Computed values

We ran ωB97M-V/SMD//B3LYP-D4 on aqueous-phase scission of the silicon–nitrogen bond in SiF3-N(CH3)SiH3 (a molecular model for SiCN) by the F⁻ ion (3 added explicit waters, c(etchant) = 1 mol/L, along the associative path) (remark: this method missed its lab check) and found that its ΔG of the reactant complex vs. separated reactants (25 °C) is 34.9 kJ mol⁻¹, its free energy of intermediate 1 (adduct) at 25 °C with respect to the separated reactants is -21.7 kJ mol⁻¹, its Gibbs energy at 25 °C of the second transition state, where the silicon–oxygen bond forms, referenced to infinitely separated reactants is 8.5 kJ mol⁻¹, its relative free energy at 25 °C of the adduct formed as the second intermediate, with the sum of the isolated reactants set to zero is 3.8 kJ mol⁻¹, its ΔG(separated reactants → TS3) at 25 °C with 2 H transfers in TS3 is 14.7 kJ mol⁻¹ and its free energy of adduct intermediate IM3 with respect to the isolated reactants at 25 °C is -56.9 kJ mol⁻¹.

We ran ωB97M-V/SMD//B3LYP-D4 on OH⁻-induced Ge–O bond breaking in the oxidized-SiGe model compound Ge(OH)3-OSiH3 in water (2 added explicit waters, c(etchant) = 1 mol/L, along the associative path) (remark: this method missed its lab check) and found that its ΔG of the reactant complex vs. separated reactants (25 °C) is -20.8 kJ mol⁻¹, its ΔG‡(TS1) vs. separated reactants (Ge–O formation + H transfer, 25 °C) is 12.5 kJ mol⁻¹, its ΔG(INT) vs. separated reactants (adduct, 25 °C) is -39.0 kJ mol⁻¹, its ΔG(isolated reactants → transition state 2) for cleavage of the Ge–O bond at 25 °C is -12.3 kJ mol⁻¹ and its ΔG(separated reactants → product complex) at 25 °C is -28.0 kJ mol⁻¹.

When the aqueous cleavage of the Si-N bond of Si(OH)2F-NHSiH3 (a cluster model of silicon nitride) by water (helped by H3PO4) (3 further explicit waters, etchant at 1 mol/L, associative path) is calculated with ωB97M-V/C-PCM//B3LYP-D4 (remark: this method missed its lab check), the ΔG of the reactant complex vs. separated reactants (25 °C) is 14.3 kJ mol⁻¹.

We ran ωB97M-V/SMD//B3LYP-D4 on water attack on the SiN_x model cluster SiF3-N(SiH3)2 in the aqueous phase with rupture of the Si–N bond (6 additional explicit water molecules, pure water, associative mechanism) (remark: this method missed its lab check) and found that its ΔG of the reactant complex vs. separated reactants (25 °C) is 25.1 kJ mol⁻¹, its free energy of intermediate 1 (adduct) at 25 °C with respect to the separated reactants is -0.5 kJ mol⁻¹, its Gibbs energy ΔG of transition state 2 (transfer of hydrogen) relative to the infinitely separated reactants at 25 °C is 3.4 kJ mol⁻¹, its relative free energy at 25 °C of the adduct formed as the second intermediate, with the sum of the isolated reactants set to zero is 0.0 kJ mol⁻¹, its free energy of the H-transfer transition state TS3 relative to the isolated reactants at 25 °C is 21.2 kJ mol⁻¹ and its free energy of adduct intermediate IM3 with respect to the isolated reactants at 25 °C is 6.4 kJ mol⁻¹.

When W–O bond cleavage in WO2(OH)-OWO2OH (a cluster model of WO3) by HF2⁻ in aqueous solution (3 extra explicit H2O, [etchant] = 1 M, incoming ligand coordinates to the metal first) is calculated with ωB97M-V/C-PCM//B3LYP-D4 (remark: this method missed its lab check; includes the metal's uptake of water; the metal may hold too few waters; forms with a further bridge, which can be much lower, were left out), the ΔG of the reactant complex vs. separated reactants (25 °C) is -82.8 kJ mol⁻¹, the relative Gibbs energy of intermediate 1 (bond intact, new group other than H2O on the metal center, 25 °C, separated reactants = 0) is -125.7 kJ mol⁻¹, the Gibbs free energy of TS2 (W–F bond formation with H transfer) relative to the separated reactants at 25 °C is -98.9 kJ mol⁻¹, the ΔG of the second intermediate vs. separated reactants (bond intact, new ligand other than H2O on the metal, 25 °C) is -157.7 kJ mol⁻¹ and the G(TS3, W-O breaking) − ΣG(isolated reactants) at 25 °C is -101.0 kJ mol⁻¹.

We ran r2SCAN-D4/SMD//B3LYP-D4 on the oxidation of the Si–H bond in SiH2(OH)-H by HO2⁻ in water (extra explicit H2O: 3, etchant: 1 mol/L, reaction type: multistep oxidation) (remark: this method missed its lab check) and found that its ΔG of the reactant complex vs. separated reactants (25 °C) is -14.6 kJ mol⁻¹, its first transition-state free energy referenced to the reactants at infinite separation (silicon–oxygen bond formation, 25 °C) is 16.2 kJ mol⁻¹, its ΔG(INT) vs. separated reactants (adduct, 25 °C) is -6.8 kJ mol⁻¹, its Gibbs energy at 25 °C of the second activated complex (formation of H–O, scission of Si–H and O–O, transfer of hydrogen) taking the separated reactants as zero is 9.6 kJ mol⁻¹ and its ΔG(separated reactants → product complex) at 25 °C is -446.9 kJ mol⁻¹.

We ran PBE0-D3(BJ)/SMD//B3LYP-D4 on Si-Si bond cleavage in Si(OH)3-SiH2F (a cluster model of silicon) by OH⁻ in aqueous solution (3 added explicit waters, c(etchant) = 1 mol/L, along the associative path) (remark: this method missed its lab check) and found that its ΔG of the reactant complex vs. separated reactants (25 °C) is -22.8 kJ mol⁻¹, its ΔG‡(TS1) vs. separated reactants (Si–O formation + H transfer, 25 °C) is 30.6 kJ mol⁻¹, its free energy of intermediate 1 (adduct) at 25 °C with respect to the separated reactants is 8.1 kJ mol⁻¹, its free energy of the second transition state (Si–Si bond breaking) with respect to the isolated reactants at 25 °C is 27.2 kJ mol⁻¹, its free energy of intermediate 2, with the bond cleaved and a new group on the centre, relative to the isolated reactants at 25 °C is -21.8 kJ mol⁻¹ and its free energy of the H-transfer transition state TS3 relative to the isolated reactants at 25 °C is -20.9 kJ mol⁻¹.

We ran LC-ωPBE-D3(BJ)/SMD//B3LYP-D4 on the aqueous cleavage of the Ge-Ge bond of GeH3-GeH3 (a cluster model of germanium) by NH2O⁻ (3 further explicit waters, etchant at 1 mol/L, direct path with no adduct) (remark: this method missed its lab check) and found that its ΔG of the reactant complex vs. separated reactants (25 °C) is 26.2 kJ mol⁻¹, its G(intermediate) − G(separated reactants) at 25 °C (bond broken, new group on the center) is 92.9 kJ mol⁻¹, its Gibbs free energy of TS2 (Ge–O bond formation with H transfer) relative to the separated reactants at 25 °C is 126.6 kJ mol⁻¹ and its ΔG(separated reactants → product complex) at 25 °C is 39.0 kJ mol⁻¹.

When attack by H2O2, with retention of its O–O bond, that ruptures the Al–O bond of an Al(OH)2(H2O)-OAl(OH)2(H2O) cluster representing Al2O3 in aqueous medium (3 extra explicit H2O, [etchant] = 1 M, incoming ligand coordinates to the metal first) is calculated with ωB97M-V/SMD//B3LYP-D4 (remark: this method missed its lab check; includes the metal's uptake of water; the metal may hold too few waters; forms with a further bridge, which can be much lower, were left out), the ΔG of the reactant complex vs. separated reactants (25 °C) is -15.9 kJ mol⁻¹, the ΔG of the second intermediate vs. separated reactants (bond intact, new ligand other than H2O on the metal, 25 °C) is -11.1 kJ mol⁻¹ and the ΔG‡ for Al-O cleavage with H transfer via TS3 measured from the separated reactants at 25 °C is 34.9 kJ mol⁻¹.

We ran PBE0-D3(BJ)/SMD//B3LYP-D4 on the wet-etch step in which aqueous OH⁻ with N(CH3)4⁺ cleaves the Ge-Ge bond of Ge(OH)3-GeH3 (cluster model of Ge) (3 extra explicit H2O, [preassociated etchant] = 1 M, associative mechanism) (remark: this method missed its lab check) and found that its ΔG of the reactant complex vs. separated reactants (25 °C) is 4.6 kJ mol⁻¹, its first transition-state free energy referenced to the reactants at infinite separation (germanium–oxygen bond formation, 25 °C) is 32.7 kJ mol⁻¹, its free energy of intermediate 1 (adduct) at 25 °C with respect to the separated reactants is 15.3 kJ mol⁻¹, its free energy of the second transition state (Ge–Ge bond breaking) with respect to the isolated reactants at 25 °C is 54.9 kJ mol⁻¹, its free energy of intermediate 2, with the bond cleaved and a new group on the centre, relative to the isolated reactants at 25 °C is 50.7 kJ mol⁻¹ and its free energy of the H-transfer transition state TS3 relative to the isolated reactants at 25 °C is 66.0 kJ mol⁻¹.

When the aqueous cleavage of the In-O bond of In(OH)2(H2O)-OSn(OH)3 (a cluster model of an oxide of In, Ga, Zn or Sn, such as IGZO or ITO) by water (hydrolysis in pure water, 3 additional explicit water molecules) is calculated with LC-ωPBE-D3(BJ)/SMD//B3LYP-D4 (remark: this method missed its lab check; includes the metal's uptake of water; the metal may hold too few waters; forms with a further bridge, which can be much lower, were left out), the ΔG of the reactant complex vs. separated reactants (25 °C) is -91.2 kJ mol⁻¹, the relative Gibbs free energy of the In–O cleavage TS at 25 °C (separated reactants = 0) is -44.5 kJ mol⁻¹ and the ΔG(separated reactants → product complex) at 25 °C is -68.7 kJ mol⁻¹.

When Ti–O bond cleavage in Ti(OH)3-OTi(OH)3 (a cluster model of TiO2) by HF2⁻ in aqueous solution (4 extra explicit H2O, [etchant] = 1 M, incoming ligand coordinates to the metal first) is calculated with PBE0-D3(BJ)/SMD//B3LYP-D4 (remark: this method missed its lab check; includes the metal's uptake of water; the metal may hold too few waters; forms with a further bridge, which can be much lower, were left out), the ΔG of the reactant complex vs. separated reactants (25 °C) is 9.2 kJ mol⁻¹, the first transition-state free energy referenced to the reactants at infinite separation (titanium–fluorine bond formation, 25 °C) is 4.6 kJ mol⁻¹, the relative Gibbs energy of intermediate 1 (bond intact, new group other than H2O on the metal center, 25 °C, separated reactants = 0) is -25.5 kJ mol⁻¹, the Gibbs energy at 25 °C of the second transition state, where the titanium–fluorine bond forms, referenced to infinitely separated reactants is -2.0 kJ mol⁻¹, the ΔG of the second intermediate vs. separated reactants (bond intact, new ligand other than H2O on the metal, 25 °C) is -46.5 kJ mol⁻¹ and the G(TS3, Ti-O breaking) − ΣG(isolated reactants) at 25 °C is 1.8 kJ mol⁻¹.